Simulation summary

crystal & system & theory & result \\
\hline
gaseous Al(C5Me5) & name: (pentamethylcyclopentadienyl)aluminium & ωB97M-V//ωB97X-D3(BJ) & Al 3s weight in the hole orbital created by vertical ionization 70 %; Al 3p weight in the hole orbital created by vertical ionization 18 %; C 2p weight in the hole orbital created by vertical ionization 9 %; RMS radius of the vertically ionized orbital 1.8 Å \\
gaseous AlFCl & name: chlorofluoroaluminium & ωB97M-V//ωB97X-D3(BJ) & Al 3s weight in the hole orbital created by vertical ionization 54 %; Al 3p weight in the hole orbital created by vertical ionization 18 %; Cl 3p weight in the hole orbital created by vertical ionization 15 %; F 2p weight in the hole orbital created by vertical ionization 6 %; proportion of the orbital vacated on vertical ionisation lying outside the occupied shells of the free atoms 6 %; RMS radius of the vertically ionized orbital 1.7 Å \\